Formula & Case & Theory & Remark & Result \\
\hline
SiH2(NEt2)2 adsorbed on α-quartz SiO2(0001) with 9.7 geminal silanols per nm² & molecular adsorption, coverage 0.70 nm⁻² & RPBE-D3//r2SCAN+rVV10 & the same calculation in r2SCAN+rVV10 missed its lab check & ΔE$_{ads}$ (negative means binding) -0.70 eV \\
CH3CHCH2 adsorbed on Ni-terminated δ-Ni2Si(100) (axes b < a < c) & - & rev-vdW-DF2 & this method missed its lab check & binding energy to the surface (negative if bound) -1.38 eV; formation energy (reference species: CH$_4$(g), H$_2$(g)) 1.45 eV \\